First-principles data

amorphous In-Ga oxide (In:Ga = 1:5), O atom (bonded to 1 In and 2 Ga at 1.81 to 2.08 Å), defect-free, quenched sample 8; HSE06 on r2SCAN geometries (remark: such values missed their lab check; a learned potential made the glass); nuclear quadrupole coupling constant C_Q of ¹⁷O: 6.26 MHz
amorphous In-Zn oxide (In:Zn = 1:2), O atom (bonded to 1 In and 3 Zn; 2.26 Å from the defect) at an O vacancy holding two H (charge +2; as one H on metal and a hydroxyl; the missing O was bonded to 2 In and 2 Zn; nearest metals Zn at 1.9 Å, In at 2.4 Å, Zn at 2.7 Å, In at 2.7 Å and Zn at 3.1 Å); LAK on r2SCAN geometries (remark: such values missed their lab check; a learned potential made the glass); nuclear quadrupole coupling constant C_Q of ¹⁷O: -2.51 MHz
amorphous Ga-Zn oxide (Ga:Zn = 1:1), O atom (bonded to 2 Ga and 2 Zn; 3.14 Å from the defect) at interstitial H (charge -1; as H on metal; nearest metals Zn at 1.7 Å, Zn at 1.7 Å, Ga at 2.6 Å, Ga at 3.0 Å and Zn at 3.4 Å); HSE06 on r2SCAN geometries (remark: such values missed their lab check; a learned potential made the glass; the structure isn't a minimum in HSE06; usually not the lowest form at this charge); nuclear quadrupole coupling constant C_Q of ¹⁷O: -3.69 MHz
In-Ga-Zn oxide (amorphous, 4:1:1 metal atomic ratio), O atom (bonded to 2 In and 1 Zn; 3.40 Å from the defect) at interstitial H (charge -1; as H on metal; nearest metals Zn at 1.6 Å, In at 2.4 Å, Ga at 2.9 Å, In at 3.0 Å and In at 3.0 Å); DFT-r2SCAN (remark: such values missed their lab check; a learned potential made the glass; usually not the lowest form at this charge); nuclear quadrupole coupling constant C_Q of ¹⁷O: 5.27 MHz; EFG asymmetry parameter η: 0.73